At the TASK level, a normal Ge–Ge bond carrying 2 additional H atoms close to the interface of Ge(001) with nitrided GeO2 (distance from interface 2 into the Ge: 1.1 Å) (remark: one site in one model; one charge is only metastable; the same calculation in HSE06 missed its lab check) shows a +1/0 trap level above the germanium valence band edge of -0.43 eV.